Simulation summary

yttrium scandium oxide Y3ScO6 (Cmc21), neutral Sc monovacancy, 40-atom cell | DFT (LDA) | total spin moment per cell: 3 μB | maximum site-projected spin moment: 0.662 μB
intermetallic Nb5Pd4Au (P4/mmm) | DFT (r2SCAN) | mean density of states in a window of roughly ±0.2 eV centred on EF: 0.765 states/eV per atom
YNi2In (R-3m) | DFT (r2SCAN) | theoretical bandgap: 0.0 eV
intermetallic BaAg2Al2 (I4/mmm) | DFT (LDA) | mean density of states in a window of roughly ±0.2 eV centred on EF: 0.575 states/eV per atom
intermetallic WFeIr6 (P4/mmm), neutral Ir monovacancy (site 1 of 2), 32-atom cell, from the pure elements | hybrid DFT (HSE06) (remark: doubtful: it includes the strain energy of another functional's geometry) | defect formation enthalpy ΔHf: 3.3 eV
SrLa2 (I4/mmm), (110) surface, 10.6 Å film | AM05 | surface energy: 0.8 J/m2
GaB4AsP3Sb (P1) | DFT (r2SCAN) | V/N: 15 A^3/atom
zinc dibromide (I-42d), (110) face, 10.2 Å film | HSE12 | valence band maximum below the vacuum level: 8.2 eV
NiAl5 (P-3m1), (10-10) surface, 4.9 Å film | hybrid DFT (HSE06) | work function: 4.2 eV
hafnium nickel silicide HfNi2Si2 (I4/mmm), Ge at the Ni position, 1 in 10 | DFT (r2SCAN) | mean density of states in a window of roughly ±0.4 eV centred on EF: 0.381 states/eV per atom
intermetallic V3Mo2 (R-3m), (11-20) face, 6.3 Å film | r²SCAN+SOC | surface energy: 3.0 J/m2
Li2BaCaP2 (P-3m1), Sr substituting for Ba, 1 in 4 | hybrid DFT (HSE06) | theoretical maximum gap around the Fermi energy: 1.433 eV | theoretical HOMO-LUMO gap: 1.433 eV
magnesium cadmium zinc oxide MgCdZnO3 (P63mc), neutral Zn monovacancy, 48-atom cell | hybrid DFT (HSE06) | theoretical HOMO-LUMO gap: 1.111 eV | total spin moment per cell: 2 μB | maximum site-projected spin moment: 0.626 μB
calcium vanadium oxide Ca6VO8 (I4/mmm), neutral O monovacancy (5-fold site), 30-atom cell | WC (remark: doubtful: the average over energy may be far from the value at the Fermi level itself, and can even change the other way) | mean density of states in a window of roughly ±0.4 eV centred on EF: 0.252 states/eV per atom
potassium perruthenate (I41/a), Cs at the K position, 1 in 4 | hybrid DFT (HSE06) | mean density of states in a window of roughly ±0.4 eV centred on EF: 0.004 states/eV per atom | total spin moment per cell: 4 μB | maximum site-projected spin moment: 0.446 μB
intermetallic AuAg5Zn6 (Cmmm), (010) face, 13.1 Å film | hybrid DFT (HSE06) | theoretical bandgap: 0.0 eV